{"formula": "GaIn5As3Sb3", "sg": "Pmm2", "xc": "HSE", "calculated direct gap E_g,dir [eV]": 0.200}